1. the reaction MoF6(g) + 14 SiHCl3(g) → MoSi2(s) + 21/2 SiCl4(g) + 3/2 SiF4(g) + 7 H2(g): rev-vdW-DF2 (remark: this method missed its lab check, putting depositions too far uphill) reaction energy (electronic) -7.38 eV, reaction free energy at 200 °C with each gas at 1 bar -8.62 eV, reaction free energy at 300 °C with each gas at 1 bar -8.82 eV, reaction free energy at 400 °C with each gas at 1 bar -9.03 eV